Tl2Ba2W3O12 (P1) | PBEsol | magnetization M 0.00 μB/atom
trigonal CuScSe2 (P3m1) | HSE06 | calculated band gap 1.57 eV
tetragonal IOY (P4/nmm) | r²SCAN | mass density 5.20 g/cm3 | ΔE vs. competing phases -107 meV per atom | energy of cohesion 5.75 eV atom⁻¹
hexagonal Br3CsV (P6_3/mmc) | r2SCAN+U | maximum spin polarization of the current over all directions 0.0 % | maximum altermagnetic splitting ΔE_max 0.00 eV | avg. altermagnetic splitting ΔE_avg 0.000 eV | energy gain of the most stable altermagnetic configuration over the lowest non-altermagnetic one -0.5 meV per magnetic atom